First-principles data

According to PBEsol+DMFT, orthorhombic CoNi$_{5}$ intermetallic in Cmmm, #65 has a highest long-lived on-site d-electron moment in the paramagnetic (PM) phase of 1.365 Bohr magnetons, a largest equal-time local magnetic moment of any d shell of 1.781 Bohr magnetons and a quasiparticle mass enhancement factor m*/m$_{b}$ of 2.661.